Simulation summary

Crystal & System & Theory & Remark & Result \\
\hline
B20 CoSi(001) / about 10 Å of melt-quenched TiN / B20 CoSi(001) junction & mean of 3 small samples, listed from the bottom up, close-packed rows parallel & r2SCAN + Landauer transport & this method missed its lab check on sharp joins of pure metals; a learned potential made the glass; the film is partly ordered; sensitive to the cell, as the crystal has few channels & specific resistance 89.2 fΩ m² \\
the (40-43)[1-210] symmetric tilt grain boundary in hcp Ru & - & LAK + Landauer transport & the same calculation in r2SCAN missed its lab check & specific resistance 0.682 fΩ m²; mean electron reflection probability 51.6 %; conductance per area from the Landauer formula 0.7577 ×10¹⁵ S/m² \\
aluminum replacing ruthenium at an asymmetric Σ27 (1 -4 1)/(-11 -4 5) grain boundary with 35.4° misorientation in CsCl-structured RuAl & lowest arrangement found, 3.53 antisite atoms per nm² & PBEsol + Landauer transport & the same calculation in r2SCAN missed its lab check on pure metals' clean boundaries & specific resistance 1.68 fΩ m²; average probability that an electron coming from the (1 -4 1) grain is reflected 68.8 %; average probability that an electron coming from the (-11 -4 5) grain is reflected 69.7 %; conductance per area from the Landauer formula 0.4115 ×10¹⁵ S/m² \\
fcc Ir(111)/S/fcc Ir(111) junction with 6.9 S atoms per nm² & listed from the bottom up, close-packed rows parallel, the two leads twinned & r2SCAN + Landauer transport & this method missed its lab check on sharp joins of pure metals; an idealized interface & specific resistance 0.677 fΩ m²; mean electron reflection probability 56.2 %; conductance per area from the Landauer formula 0.8298 ×10¹⁵ S/m² \\